Simulation summary

| compound | symmetry | case | method | remark | result |
|---|---|---|---|---|---|
| Fe₆GaSn | P4/mmm | at 10 GPa | DFT-PBE | - | density of states within about 0.2 eV of the Fermi level 0.537 states/eV per atom; spin polarisation near the Fermi level -57.33 %; largest spin moment on one atom 2.318 μB |
| LiIn₇ | P-6m2 | - | DFT-PBE | - | density of states within about 0.2 eV of the Fermi level 0.417 states/eV per atom |
| TaVC₂ | P4/mmm | keeping the TaNbC₂ lattice | DFT-r2SCAN | - | density of states within about 0.2 eV of the Fermi level 0.547 states/eV per atom; mean Fermi velocity 4.931 10⁵ m/s |
| ordered Hf₀.₇₅Zr₀.₂₅N | Imm2 | - | LDA (VWN) | - | density of states within about 0.2 eV of the Fermi level 0.252 states/eV per atom |
| Li2InAl | Fm-3m | on the lattice of Li2AgAl | DFT-PBEsol | doubtful | density of states within about 0.2 eV of the Fermi level 0.264 states/eV per atom; mean Fermi velocity 11.04 10⁵ m/s |
| Co₃NiCu₂ | Cm | -2% uniaxial strain parallel to [010] | RPBE | - | density of states within about 0.2 eV of the Fermi level 0.976 states/eV per atom; spin polarisation near the Fermi level -68.11 %; largest spin moment on one atom 1.680 μB |
| W₂MoSi₆ | C2/m | - | DFT-PBE | doubtful | density of states within about 0.2 eV of the Fermi level 0.090 states/eV per atom |
| K₆CTe | P-6m2 | keeping the K₆CSe lattice | DFT-PBEsol | doubtful | density of states within about 0.2 eV of the Fermi level 0.385 states/eV per atom |
| Au₃Ag₃In₂Sn | P3m1 | - | DFT (LDA) | - | density of states within about 0.2 eV of the Fermi level 0.359 states/eV per atom |
| Ta2Si | I4/mcm | +1.5% biaxial strain in the (001) plane, other dimensions held | DFT-PBEsol | - | density of states within about 0.2 eV of the Fermi level 0.571 states/eV per atom; energy relative to the unstrained cell 11.18 meV/atom; mean in-plane stress, positive in tension 7.538 GPa |
| AuSe3 | P4/mmm | - | DFT (LDA) | - | density of states within about 0.2 eV of the Fermi level 0.429 states/eV per atom; mean Fermi velocity 11.34 10⁵ m/s |
| Sc3CoC4 | Immm | - | SCAN | - | density of states within about 0.2 eV of the Fermi level 0.339 states/eV per atom |
| HfZrVSe₆ | - | sheet | DFT (LDA) | - | density of states within about 0.2 eV of the Fermi level 0.708 states/eV per atom; spin polarisation near the Fermi level 40.30 %; largest spin moment on one atom 1.552 μB |
| Pd2Au | Immm | - | DFT-PBE | - | density of states within about 0.2 eV of the Fermi level 1.378 states/eV per atom |
| VWN2 | Pmm2 | at 10 GPa | DFT-PBEsol | - | density of states within about 0.2 eV of the Fermi level 0.454 states/eV per atom; mean Fermi velocity 4.171 10⁵ m/s |
| Nb6AlSb | Pm-3 | +0.5% uniaxial strain along [111] | SCAN | - | density of states within about 0.2 eV of the Fermi level 1.316 states/eV per atom |
| Pt3PdSi4 | Pm | -1% biaxial strain in the (010) plane | DFT-PBEsol | - | density of states within about 0.2 eV of the Fermi level 0.223 states/eV per atom; energy relative to the unstrained cell 1.881 meV/atom; mean in-plane stress, positive in tension -2.099 GPa |
| Ag₂NiSn | Fm-3m | keeping the Cu₂NiSn lattice | DFT-PBEsol | - | density of states within about 0.2 eV of the Fermi level 0.357 states/eV per atom; mean Fermi velocity 8.987 10⁵ m/s; largest spin moment on one atom 0.000 μB |
| Co₄HfZrSi₄ | Cmmm | - | DFT-PBEsol | - | density of states within about 0.2 eV of the Fermi level 0.523 states/eV per atom |
| VZrSSe3 | P3m1 | - | DFT (LDA) | - | density of states within about 0.2 eV of the Fermi level 0.464 states/eV per atom; spin polarisation near the Fermi level 65.09 %; largest spin moment on one atom 1.181 μB |
| ordered Hf₀.₅Ti₀.₅Si₂ | Amm2 | +1.5% uniaxial strain parallel to [100] | DFT-r2SCAN | - | density of states within about 0.2 eV of the Fermi level 0.212 states/eV per atom |
| HfVNb₂N₄ | P2/m | biaxial ε_∥ = +1.6%, (100) plane | DFT (LDA) | - | density of states within about 0.2 eV of the Fermi level 0.557 states/eV per atom; energy relative to the unstrained cell 7.140 meV/atom; mean in-plane stress, positive in tension 7.303 GPa |
| Nb₂Zr₂N₃ | I4/mmm | +3.6% uniaxial strain parallel to [110] | AM05 | - | density of states within about 0.2 eV of the Fermi level 0.456 states/eV per atom; energy relative to the unstrained cell 15.78 meV/atom; uniaxial stress, positive in tension 11.16 GPa |
| 1T-TiSe₂ | - | - | PBE+D3(BJ) | - | density of states within about 0.2 eV of the Fermi level 0.314 states/eV per atom |